Calculated properties

CrFe₂Zn (space group No. 65) by DFT-r2SCAN -> bare conduction-electron plasma energy Ep 4.85 eV, smallest principal value of unscreened ħω_p 4.02 eV, ħω of the lowest plasmon 14.84 eV, solar absorptance of an opaque sample 38 %, light transmittance τv of a 10 nm layer 18 %, spectral width of the hyperbolic regime 0.00 eV
ScPd14Ga (space group P4/mmm) by DFT-r2SCAN -> bare conduction-electron plasma energy Ep 4.25 eV, smallest principal value of unscreened ħω_p 3.79 eV, plasmonic quality factor −ε1/ε2 at 633 nm 0.51, solar absorptance of an opaque sample 32 %, light transmittance τv of a 10 nm layer 24 %, spectral width of the hyperbolic regime 0.00 eV